Computed values

TaAuZn₂ (space group Fm3̄m) was studied in MACE-MPA-0 (machine-learned potential), where its min. optical phonon freq. at Γ (imag. as negative) equals 73.96 1/cm.
Within HSE06, GeNbSi2C3Sn (space group Cm) is found to have a min. optical phonon freq. at Γ (imag. as negative) of 125.8 1/cm.
Cs₂Ag₂TiS₄ (space group C222) was studied in HSE06, where its min. optical phonon freq. at Γ (imag. as negative) equals 17.29 1/cm.
cobalt distannide (space group Fm3̄m) ((001) biaxial strain, ε = +1%) was studied in r2SCAN, where its min. optical phonon freq. at Γ (imag. as negative) equals 139.3 1/cm.
Sc₃As₂S (space group Immm) ((100) biaxial strain, ε = -1%) was studied in r2SCAN, where its min. optical phonon freq. at Γ (imag. as negative) equals 123.0 1/cm.
Within SevenNet-0 (machine-learned potential), Ag₂CdVTe₄ (space group I4̄2m) is found to have a min. optical phonon freq. at Γ (imag. as negative) of 25.08 1/cm.
Mo₂Ge (space group P3̄1m) was studied in PBEsol, where its min. optical phonon freq. at Γ (imag. as negative) equals 27.34 1/cm.
Within r2SCAN, Si₂Ge₃ (space group C2/m) is found to have a min. optical phonon freq. at Γ (imag. as negative) of 82.19 1/cm, an isotropic average of the lattice thermal conductivity tensor at room temperature of 43.55 W/(m·K) and an average lattice thermal conductivity of the isotopically pure crystal at room temperature of 48.75 W/(m·K).
Within PBEsol, GdNiAs (space group P6₃/mmc) is found to have a min. optical phonon freq. at Γ (imag. as negative) of 58.03 1/cm.
Within PET-OMat-S (machine-learned potential), SnGeSi4 (space group Cm) is found to have a min. optical phonon freq. at Γ (imag. as negative) of 84.72 1/cm, an isotropic average of the lattice thermal conductivity tensor at room temperature of 30.09 W/(m·K) and an average lattice thermal conductivity of the isotopically pure crystal at room temperature of 32.82 W/(m·K).
Within r2SCAN, CdMg6S7 (space group R3m) is found to have a min. optical phonon freq. at Γ (imag. as negative) of 32.17 1/cm.
zinc-blende gallium(III) nitride ((110) biaxial strain, ε = -1.2%) was studied in PBEsol+D3(BJ), where its min. optical phonon freq. at Γ (imag. as negative) equals 561.1 1/cm, its relative permittivity ε_r (electronic contribution, averaged over directions) equals 5.825 and its orientationally averaged refractive index in the long-wavelength limit equals 2.413. In experiments on unstrained GaN (zinc blende, F-43m), the electronic permittivity is 5.35 (single crystal, 300 K). In experiments on unstrained GaN (zincblende, F-43m), the refractive index is 2.3 (at 1550 nm).